Compound & Symmetry & Method & Mean distance from the B site to its 6 nearest neighbours [Å] \\
\hline
La3YB4S12 & Pm, #6 & r²SCAN & 2.563 \\